Computed values

Calculations on the product complex for the gas-phase ligand-exchange reaction Ti(CH3)Cl3 + AlI3 → Ti(CH3)Cl2I + AlClI2 (multiplicity: singlet) with PBE0-D3(BJ)//ωB97X-D3(BJ) (remark: not checked against measurements) yield a H − H(separated reactants) at 298 K of -64.0 kJ mol⁻¹.

With r2SCAN-D4//ωB97X-D3(BJ), we obtain for the pre-reaction complex of the gas-phase ligand exchange InHF2 + AlH3 → InH2F + AlH2F (multiplicity: singlet) (remark: not checked against measurements) a H − H(separated reactants) at 298 K of -77.6 kJ mol⁻¹.

With PBE0-D3(BJ)//ωB97X-D3(BJ), we obtain for the reactant complex of the gas-phase ligand exchange RhCl3 + SiH3N(CH3)2 → Rh(N(CH3)2)Cl2 + SiH3Cl (singlet) (remark: not checked against measurements; a ground state's spin is unsure) a H − H(separated reactants) at 298 K of -180.1 kJ mol⁻¹.

Calculations on the pre-reaction complex of the gas-phase addition MoOCl3 + N2H4 → Mo(NH2NH)(OH)Cl3 (multiplicity = 2) with ωB97M-V//ωB97X-D3(BJ) (remark: not checked against measurements) yield a H − H(separated reactants) at 298 K of -139.8 kJ mol⁻¹.

Calculations on the prereactive complex in the gas-phase abstraction reaction of Br atoms with Ga(C2H5)3 forming Ga(C2H4)(C2H5)2 and HBr (multiplicity = 2) with PBE0-D3(BJ)//ωB97X-D3(BJ) (remark: not checked against measurements) yield a H − H(separated reactants) at 298 K of -162.2 kJ mol⁻¹.

With r2SCAN-D4//ωB97X-D3(BJ), we obtain for the pre-reaction complex of the gas-phase ligand exchange InF3 + SiCl(CH3)3 → InClF2 + SiF(CH3)3 (multiplicity: singlet) (remark: not checked against measurements) a H − H(separated reactants) at 298 K of -84.4 kJ mol⁻¹.

With PBE0-D3(BJ)//ωB97X-D3(BJ), we obtain for the product complex of the gas-phase reaction Ru(EtCp)(dmpd) + Si(NH2)4 → Ru(dmpd)(NH2) + Si(NH2)3(cyclo[C(CH2CH3)CHCHCHCH]) (singlet; second reactant: a molecular model of an amino group; surface modeled: silicon nitride; dmpd: 2,4-dimethylpentadienyl) (remark: not checked against measurements) a H − H(separated reactants) at 298 K of 140.1 kJ mol⁻¹.

Calculations on an intermediate of the gas-phase ligand exchange Rh(MeCp)(chd) + Al(CH3)3 → Rh(CH3)(chd) + Al(MeCp)(CH3)2 (singlet, with both the old and the new bonds; chd: 1,3-cyclohexadiene) with ωB97M-V//ωB97X-D3(BJ) (remark: not checked against measurements) yield a H − H(separated reactants) at 298 K of 29.4 kJ mol⁻¹.

With PBE0-D3(BJ)//ωB97X-D3(BJ), we obtain for the product complex formed when Zr(N(CH3)2)4 is protonolyzed by N2H4 in the gas phase to Zr(N(CH3)2)3(NH2NH) and HN(CH3)2 (multiplicity: singlet) (remark: not checked against measurements) a H − H(separated reactants) at 298 K of -77.6 kJ mol⁻¹.

With ωB97M-V//ωB97X-D3(BJ), we obtain for the reactant complex of the gas-phase oxidative addition Ru(C2H5)Cp(CO) + HF → RuH(C2H5)CpF(CO) (multiplicity: singlet) (remark: not checked against measurements) a H − H(separated reactants) at 298 K of -34.9 kJ mol⁻¹.

With ωB97M-V//ωB97X-D3(BJ), we obtain for the RC of the gas-phase protolysis Co(acac)2 + (CH3)2NNH2 -> Co(CH3N(CH3)NH)(acac) + Hacac (quartet; Hacac: acetylacetone (enol), acac: acetylacetonate) (remark: not checked against measurements) a H − H(separated reactants) at 298 K of -61.0 kJ mol⁻¹.

Calculations on the product complex for the gas-phase ligand-exchange reaction WH3Cl3 + BH3 → WH4Cl2 + BH2Cl (multiplicity: singlet) with r2SCAN-D4//ωB97X-D3(BJ) (remark: not checked against measurements) yield a H − H(separated reactants) at 298 K of -110.7 kJ mol⁻¹.

Calculations on the pre-reaction complex of the gas-phase silylation GaF3 + SiHCl3 → Ga(SiCl3)F2 + HF (multiplicity: singlet) with r2SCAN-D4//ωB97X-D3(BJ) (remark: not checked against measurements) yield a H − H(separated reactants) at 298 K of -50.1 kJ mol⁻¹.

With PBE0-D3(BJ)//ωB97X-D3(BJ), we obtain for the product complex of the gas-phase protolysis Cu(dmap)2 + HCOOH → Cu(HCOO)(dmap) + Hdmap (doublet; Hdmap: 1-dimethylamino-2-propanol, dmap: 1-dimethylamino-2-propoxide) (remark: not checked against measurements) a H − H(separated reactants) at 298 K of -105.0 kJ mol⁻¹.

With PBE0-D3(BJ)//ωB97X-D3(BJ), we obtain for the reactant complex of the gas-phase abstraction Ga(C2H5)3 + CH3 → Ga(CH3CH)(C2H5)2 + CH4 (doublet) (remark: not checked against measurements) a H − H(separated reactants) at 298 K of -22.3 kJ mol⁻¹.

With ωB97M-V//ωB97X-D3(BJ), we obtain for the entrance-channel complex of the gas-phase MoO2(NH2)Cl + NH3 → MoO2(NH2)2 + HCl protolysis (multiplicity: singlet) (remark: not checked against measurements) a H − H(separated reactants) at 298 K of -53.3 kJ mol⁻¹.

With r2SCAN-D4//ωB97X-D3(BJ), we obtain for the reactant complex of the gas-phase protolysis Ru(EtCp)(dmpd) + HCOOH → Ru(HCOO)(dmpd) + EtCpH (singlet; EtCpH: 1-ethylcyclopentadiene, dmpd: 2,4-dimethylpentadienyl) (remark: not checked against measurements) a H − H(separated reactants) at 298 K of -40.7 kJ mol⁻¹.

Calculations on the reactant complex of the gas-phase protolysis Pt(CH3)2(cod) + (CH3)2NNH2 → Pt(CH3N(CH3)NH)(CH3)(cod) + CH4 (singlet; cod: 1,5-cyclooctadiene) with ωB97M-V//ωB97X-D3(BJ) (remark: not checked against measurements) yield a H − H(separated reactants) at 298 K of -31.4 kJ mol⁻¹.

Calculations on an intermediate in the insertion ZrF4(g) + SiF2(g) → Zr(SiF3)F3(g) (on the singlet surface, new bonds made with the old ones still present) with PW6B95-D3(BJ)//ωB97X-D3(BJ) (remark: not checked against measurements) yield a H − H(separated reactants) at 298 K of -82.0 kJ mol⁻¹.

Calculations on the reactant complex of the gas-phase protolysis Nb((CH3)3CN)(N(CH3)2)3 + CH3OH → Nb((CH3)3CN)(N(CH3)2)2(CH3O) + HN(CH3)2 (multiplicity: singlet) with ωB97M-V//ωB97X-D3(BJ) (remark: not checked against measurements) yield a H − H(separated reactants) at 298 K of -30.2 kJ mol⁻¹.

Calculations on the reactant complex of the gas-phase reaction Ru(C2H5)Cp(CO)2 + Si(OH)2(OSiH3)2 → Ru(OSi(OH)(OSiH3)2)Cp(CO)2 + C2H6 (singlet; second reactant: a molecular model of a geminal silanol; surface modeled: silica) with PBE0-D3(BJ)//ωB97X-D3(BJ) (remark: not checked against measurements) yield a H − H(separated reactants) at 298 K of -26.1 kJ mol⁻¹.

Calculations on the reactant complex of the gas-phase oxidative addition Ru(cod)(CO)2 + CH3CH2I → Ru(C2H5)(cod)I(CO)2 (singlet; cod: 1,5-cyclooctadiene) with r2SCAN-D4//ωB97X-D3(BJ) (remark: not checked against measurements) yield a H − H(separated reactants) at 298 K of -60.2 kJ mol⁻¹.

With PBE0-D3(BJ)//ωB97X-D3(BJ), we obtain for the product complex of the gas-phase ligand exchange Pt(CH3)2(cod) + Al(C2H5)3 → Pt(C2H5)(CH3)(cod) + Al(C2H5)2(CH3) (singlet; cod: 1,5-cyclooctadiene) (remark: not checked against measurements) a H − H(separated reactants) at 298 K of -58.2 kJ mol⁻¹.

With r2SCAN-D4//ωB97X-D3(BJ), we obtain for the reactant complex of the gas-phase oxidative addition Rh(EtCp) + PH3 → RhH(EtCp)(PH2) (spin triplet) (remark: not checked against measurements) a H − H(separated reactants) at 298 K of -185.6 kJ mol⁻¹.

Calculations on the reactant complex of the gas-phase protolysis TaBr5 + PH3 → Ta(PH2)Br4 + HBr (singlet) with r2SCAN-D4//ωB97X-D3(BJ) (remark: not checked against measurements) yield a H − H(separated reactants) at 298 K of -62.1 kJ mol⁻¹.

Calculations on the reactant complex of the gas-phase abstraction Rh(Me-amd)(CO)2 + O → Rh(CH3NC(CH3)NCH2)(CO)2 + OH (triplet; Me-amd: N,N'-dimethylacetamidinate) with r2SCAN-D4//ωB97X-D3(BJ) (remark: not checked against measurements) yield a H − H(separated reactants) at 298 K of -130.9 kJ mol⁻¹.

Calculations on the entrance-channel complex of the gas-phase PtF6 + CH3OH → Pt(CH3O)F5 + HF protolysis (spin triplet) with r2SCAN-D4//ωB97X-D3(BJ) (remark: not checked against measurements; strong spin-orbit coupling is left out) yield a H − H(separated reactants) at 298 K of -100.4 kJ mol⁻¹.

With PBE0-D3(BJ)//ωB97X-D3(BJ), we obtain for the product complex for the gas-phase ligand-exchange reaction Ta(CH3)3Cl2 + Zn(C2H5)2 → Ta(C2H5)(CH3)2Cl2 + Zn(C2H5)(CH3) (multiplicity: singlet) (remark: not checked against measurements) a H − H(separated reactants) at 298 K of -30.5 kJ mol⁻¹.

Calculations on the encounter complex of the gas-phase protolysis MoO2F2 + (CH3)3CNH2 → MoO2((CH3)3CNH)F + HF (multiplicity: singlet) with PW6B95-D3(BJ)//ωB97X-D3(BJ) (remark: not checked against measurements) yield a H − H(separated reactants) at 298 K of -99.8 kJ mol⁻¹.

With ωB97M-V//ωB97X-D3(BJ), we obtain for the product complex of the gas-phase ligand exchange W(CH3)3Cl3 + Al(CH3)3 → W(CH3)4Cl2 + Al(CH3)2Cl (singlet) (remark: not checked against measurements) a H − H(separated reactants) at 298 K of -144.3 kJ mol⁻¹.

Calculations on the reactant complex of the gas-phase oxidative addition Rh(C2H4)Cp + H2S → RhH(C2H4)Cp(SH) (multiplicity: singlet) with r2SCAN-D4//ωB97X-D3(BJ) (remark: not checked against measurements) yield a H − H(separated reactants) at 298 K of -120.4 kJ mol⁻¹.

With PW6B95-D3(BJ)//ωB97X-D3(BJ), we obtain for a reaction intermediate for the protolytic cleavage SiCl(CH3)3 + PH3 → CH3Si(CH3)2PH2 + HCl (gas phase) (S = 0, reacting bonds present: only the original H-P and the newly formed Si-P) (remark: not checked against measurements) a H − H(separated reactants) at 298 K of 118.2 kJ mol⁻¹.